Calculated properties

Th in fcc Ir: grain-boundary diffusion, Σ9 (114)[11̄0] symmetric tilt
functional: DFT (PBEsol)
remark: the same calculation in r2SCAN missed its lab check
E(substitutional Th) − E(most stable Th state there): 0.00 eV
excess energy of the Th_Ir–V_Ir defect complex over the most favorable Th state there: 0.25 eV